Simulation summary

We ran RPBE on rescaled r2SCAN geometries on a free-standing 0.41 nm thick (112) film of diplatinum silicide (No. 139) (2-atomic-layer-thick film) (remark: not checked against measurements) and found that its formation energy per atom relative to the parent bulk crystal at 0 K is 0.603 eV per atom and its effective surface energy γ_eff at 0 K (excess energy per nominal area) is 1.24 J m⁻².
We ran PBEsol on rescaled r2SCAN geometries on a free-standing 1.86 nm thick (100) film of ScAl (No. 221) (11-layer slab, Al-terminated on both sides) (remark: not checked against measurements) and found that its E − E_bulk per atom (0 K, μ of excess atoms set to that of metallic Al) is 0.161 eV per atom and its excess energy per unit nominal surface area at 0 K with metallic aluminum as the reference for surplus atoms is 1.27 J m⁻².
We ran RPBE on rescaled r2SCAN geometries on a free-standing 1.86 nm thick (101) film of Ru₂Al₃ (No. 139) (31 atomic planes, both surfaces truncated at the Al plane 0.58 Å above the next Al plane) (remark: not checked against measurements) and found that its E − E_bulk per atom (0 K, μ of excess atoms set to that of metallic Al) is 0.143 eV per atom and its excess energy per unit nominal surface area at 0 K with metallic aluminum as the reference for surplus atoms is 1.54 J m⁻².